DFT results

compound & symmetry & system & functional & remark & result & observed \\
\hline
Al6O & R-3m & - & DFT (PBE) & doubtful: it includes the strain energy of another functional's geometry & heat of formation -0.43 eV/atom & - \\
orthorhombic GeWZr & Ima2, no. 46 & - & PET-OMAD-S (machine-learned potential) & - & minimum optical phonon frequency ω$_{min}$ at the Γ point (imaginary modes negative) 86.00 cm-1 & - \\
orthorhombic potassium metaniobate & - & starting from the Pm structure & GW (G0W0 from PBE) & - & calculated E$_{gap}$ 3.53 eV & - \\
monoclinic HfMoSi$_6$Ta & P2, no. 3 & biaxially strained by +2.4% in the (100) plane & DFT (PBEsol) & - & distance from hafnium to the furthest atom in its first coordination sphere 2.869 Å; out-of-plane strain ε$_⊥$ for the (100) orientation -0.981 % & - \\
LuReNiAl & F-43m & - & r2SCAN meta-GGA & - & average DOS within approximately ±0.2 eV of the Fermi level 0.754 states/eV per atom & - \\
α-trisilicon tetranitride & - & - & r2SCAN+D4 & - & static dielectric constant 7.7 & static permittivity = 7.68 (α, CVD, at 35 GHz, density 3.15 g/cm3) \\
Na3SbSe3 & P213 & - & DFT-LDA & - & average volume per atom 24.2 Å³ per atom & - \\
In$_6$SSe$_5$ & - & nanosheet, in-plane ε$_{xx}$ = ε$_{yy}$ = +1% & r2SCAN meta-GGA & - & E$_{strained}$ − E$_{unstrained}$ 1.558 meV per atom; mean in-plane 2D stress (positive = tensile) 0.741 N/m; hole eff. mass (directional harmonic avg.) 3.561 m_e & - \\
trigonal CdS$_4$Se$_2$Zn$_5$ & P3m1, no. 156 & - & MS2 & - & conduction-band effective mass 0.16 m_e & - \\
tetragonal Mg$_2$MnO$_4$Zn & P4mm, no. 99 & - & DFT (PBEsol) & not the ground state & average DOS within approximately ±0.2 eV of the Fermi level 0.070 states/eV per atom; spin polarization near the Fermi level 25.90 %; largest local spin magnetic moment μ$_{spin}$ 3.893 μB & - \\
WMo2ReS8 & Pmm2 & +2.4% uniaxial strain along [010] & rev-vdW-DF2 & - & average volume per atom 18.2 Å³ per atom & - \\
trigonal CrMoN$_2$ & P$\bar{3}$m1, no. 164 & - & PET-OMat-S (machine-learned potential) & - & average volume per atom 9.3 Å³ per atom & - \\